DFT results

Tl2Pu2TeSe6 [C2/m] by r2SCAN+rVV10 => Pu magnetic moment 4.82 Bohr magnetons
TiCr2Mn3 [P4/mmm] by r²SCAN => Ti magnetic moment -1.10 Bohr magnetons, Cr magnetic moment -2.88 Bohr magnetons
NaCu2CmF8 [I422] by r²SCAN => Cu magnetic moment -0.76 Bohr magnetons, magnetic moment per Cm site 6.44 Bohr magnetons, F magnetic moment -0.05 Bohr magnetons
monoclinic ZrPuRb2Te4 [P2/m] by r2SCAN+rVV10 => Pu magnetic moment 5.13 Bohr magnetons, Zr magnetic moment 0.45 Bohr magnetons
trigonal InScMnF6 [P312] by r2SCAN+U => Mn magnetic moment 4.28 Bohr magnetons
NaPuSn2Br8 [P-1] by r2SCAN+rVV10 => Pu magnetic moment 4.81 Bohr magnetons
triclinic C30H32N6NiO4P2S4 [P-1] by r2SCAN+rVV10 => Ni magnetic moment 1.49 Bohr magnetons
monoclinic MnPo2O6 [P21/c] by r2SCAN+U => Mn magnetic moment 2.59 Bohr magnetons
monoclinic Al2EuCl8 [P2/c] by r2SCAN+rVV10 => Eu magnetic moment 6.90 Bohr magnetons
monoclinic In5Fe2Sc4 [P2/m] by r²SCAN => Fe magnetic moment 2.30 Bohr magnetons
trigonal MgNiO2H2Cl2 [P3m1] by r2SCAN+U+rVV10 => Ni magnetic moment 1.69 Bohr magnetons
monoclinic AlCuBa2F9 [P21] by r²SCAN => Cu magnetic moment 0.77 Bohr magnetons